Computed values

Within r²SCAN+rVV10, (Be, Si)-codoped GaN in the rocksalt structure (8.33% and 8.33% of cation sites, respectively) (stress-free, Ga40Be4Si4N48 SQS supercell, one configuration) is found to have an average QTAIM atomic charge of Ga of 1.76 e, an average QTAIM atomic charge of Si of 3.12 e, an average QTAIM atomic charge of Be of 1.73 e and an average QTAIM atomic charge of N of -1.87 e.